Simulation summary

monoclinic MnWO4 (P2/c, monoclinic), gap: HSE06, wavelength: 193, thickness: 500 by r2SCAN with independent particles and HSE06's gap, at long wavelengths => static refractive index in the independent-particle approximation 2.25, Δn(ω→0) in the IPA 0.193 [experiment: refractive index 2.22 (huebnerite, at 589 nm), size of the birefringence 0.13 (hübnerite, single crystal, at 589 nm)]
perovskite CaHfO3, gap: G0W0, wavelength: 589, thickness: 500 by r2SCAN with independent particles and G0W0's gap, at long wavelengths => static refractive index in the independent-particle approximation 1.91, Δn(ω→0) in the IPA 0.014
monoclinic KHI2 (P21/c, monoclinic), gap: HSE06, wavelength: 589, thickness: 500 by r2SCAN with independent particles and HSE06's gap, at long wavelengths => static refractive index in the independent-particle approximation 1.79, Δn(ω→0) in the IPA 0.318
orthorhombic Ba6PdTi2O11 (Immm, orthorhombic), gap: HSE06, wavelength: 589, thickness: 500 by r2SCAN with independent particles and HSE06's gap, at long wavelengths => static refractive index in the independent-particle approximation 2.12, Δn(ω→0) in the IPA 0.099
Ta2O3Cl3 (P4/mmm), gap: G0W0, wavelength: 444, thickness: 500 by r2SCAN with independent particles and G0W0's gap, at long wavelengths => static refractive index in the independent-particle approximation 1.73, Δn(ω→0) in the IPA 0.021
HgZn3Si4As8 (P-4), gap: own, wavelength: 589, thickness: 500 by r2SCAN with independent particles and r2SCANh's gap, at long wavelengths => static refractive index in the independent-particle approximation 3.28, Δn(ω→0) in the IPA 0.003
α-Fe2O3 (R-3c, rhombohedral), gap: own, wavelength: 310, thickness: 200 by r2SCAN+U with independent particles and r2SCAN+U's gap, at long wavelengths => static refractive index in the independent-particle approximation 2.53, Δn(ω→0) in the IPA 0.152 [experiment: refractive index 2.988 (hematite), size of the birefringence 0.28 (hematite, at 589 nm, approximate)]
rhombohedral TiVO3 (R-3, rhombohedral), gap: HSE06, wavelength: 589, thickness: 30 by r2SCAN+U with independent particles and HSE06's gap, at long wavelengths => static refractive index in the independent-particle approximation 2.79, Δn(ω→0) in the IPA 0.112
cubic Ca2Al3O6 (I-43m, cubic), gap: HSE06, wavelength: 589, thickness: 500 by r2SCAN with independent particles and HSE06's gap, at long wavelengths => static refractive index in the independent-particle approximation 1.94, Δn(ω→0) in the IPA 0.000
perovskite SrHfS3 (Pnma, orthorhombic), gap: HSE06, wavelength: 248, thickness: 500 by r2SCAN+rVV10 with independent particles and HSE06's gap, at long wavelengths => static refractive index in the independent-particle approximation 2.67, Δn(ω→0) in the IPA 0.043
triclinic Ca2AgO3 (P-1, triclinic), gap: HSE06, wavelength: 589, thickness: 30 by r2SCAN with independent particles and HSE06's gap, at long wavelengths => static refractive index in the independent-particle approximation 2.40, Δn(ω→0) in the IPA 1.035
monoclinic K12Pr10Se3S20 (P2, monoclinic), gap: HSE06, wavelength: 589, thickness: 500 by r2SCAN+rVV10 with independent particles and HSE06's gap, at long wavelengths => static refractive index in the independent-particle approximation 2.21, Δn(ω→0) in the IPA 0.238
LaBiTc2O10 (Pc), gap: HSE06, wavelength: 589, thickness: 500 by r2SCAN with independent particles and HSE06's gap, at long wavelengths => static refractive index in the independent-particle approximation 2.16, Δn(ω→0) in the IPA 0.026